## V5Ir in #65, (100) surface plane, 4.3 Å thick film
hybrid DFT (HSE06) results
mean density of states in a window of roughly ±0.2 eV centred on EF: 0.642 states/eV per atom

## B19 VPt in #51, (001) surface plane, 19.0 Å thick film
hybrid DFT (HSE06) results
mean density of states in a window of roughly ±0.2 eV centred on EF: 0.761 states/eV per atom

## TaIr5 in #65, (010) surface plane, 5.8 Å thick film
r²SCAN+rVV10 results
mean density of states in a window of roughly ±0.2 eV centred on EF: 0.877 states/eV per atom

## Ir8Cu in #139, (100) surface plane, 16.2 Å thick film
DFT (LDA) results
mean density of states in a window of roughly ±0.2 eV centred on EF: 1.289 states/eV per atom

## ScAuAgGa, (110)-oriented film, approximately 9 Å thick
DFT (LDA) results
mean density of states in a window of roughly ±0.2 eV centred on EF: 0.534 states/eV per atom

## Ir2Rh7 in #162, (11-20) surface plane, 9.3 Å thick film
hybrid DFT (HSE06) results
mean density of states in a window of roughly ±0.2 eV centred on EF: 0.801 states/eV per atom

## La2AsTe in #166, (10-10) surface plane, 11.4 Å thick film
hybrid DFT (HSE06) results
mean density of states in a window of roughly ±0.2 eV centred on EF: 0.407 states/eV per atom

## IrNiSn4 in #123, (101) surface plane, 10.9 Å thick film
DFT-PBEsol results
mean density of states in a window of roughly ±0.2 eV centred on EF: 0.327 states/eV per atom

## V2Se3 in #11, (010) surface plane, 6.5 Å thick film
hybrid DFT (HSE06) results
mean density of states in a window of roughly ±0.2 eV centred on EF: 0.280 states/eV per atom

## Ni3Ag3Sn2 in R-3m, (11-20) surface, 8.7 Å film
hybrid DFT (HSE06) results
mean density of states in a window of roughly ±0.2 eV centred on EF: 0.285 states/eV per atom

## Ag8Al in #139, (001) surface plane, 6.1 Å thick film
HISS results
remark: doubtful: the k-mesh, or the interpolation on it, may be too coarse
mean density of states in a window of roughly ±0.2 eV centred on EF: 0.255 states/eV per atom

## Rh2Co in P-3m1, (10-10) surface, 9.1 Å film
DFT (r2SCAN) results
mean density of states in a window of roughly ±0.2 eV centred on EF: 1.251 states/eV per atom
spin polarization around the Fermi energy: -18.54 %
maximum local spin moment: 2.219 μB